Calculated properties

According to r²SCAN shifted to the HSE06 gap, Na₂Li₂TcO₄ (C2/m) has a refractive index n (λ → ∞) of 1.90, a high-frequency dielectric constant ε∞ of 3.59, a RI at 589 nm of 1.95, a double refraction at long wavelengths of 0.171, a double refraction for 589 nm light of 0.195 and a constringence of 20.
At the r²SCAN shifted to the HSE06 gap level, BaTh(PO₄)₂ (C2) shows a refractive index n (λ → ∞) of 1.70, a high-frequency dielectric constant ε∞ of 2.88, a RI at 589 nm of 1.71, a double refraction at long wavelengths of 0.052, a double refraction for 589 nm light of 0.054 and a constringence of 70.
According to r²SCAN+U shifted to the HSE06 gap, Ca₂TaVO₆ (P2₁/c) has a refractive index n (λ → ∞) of 2.10, a high-frequency dielectric constant ε∞ of 4.42, a RI at 589 nm of 2.18, a double refraction at long wavelengths of 0.041, a double refraction for 589 nm light of 0.063 and an optical absorption edge at 1 μm⁻¹ (direct transitions only) of 2.85 eV.
At the r²SCAN shifted to the HSE06 gap level, NaSc(BH₄)₄ (Cmcm) shows a refractive index n (λ → ∞) of 1.61, a high-frequency dielectric constant ε∞ of 2.58, a RI at 589 nm of 1.63, a double refraction at long wavelengths of 0.003, a double refraction for 589 nm light of 0.003 and a constringence of 36.